DFT results

| formula | system | method | remark | energy of segregation from the centre of the film (negative if favourable) [eV per Ta] |
|---|---|---|---|---|
| freestanding ZrO2 membrane with (100) faces and 6 cation layers, derived from the polar oIII polymorph (Pca2_1) | polar axis c, 1×2 cell, bare, doped with 1 Ta for Zr and 1 N for O per 51 Å² cell, dopants in the second cation layer | one-shot HSE06 on r2SCAN+rVV10 orbitals and geometries | the same calculation in r2SCAN+rVV10 missed its lab check; the doped film is only metastable; the doped film is only metastable with the dopants in the middle | -0.144 |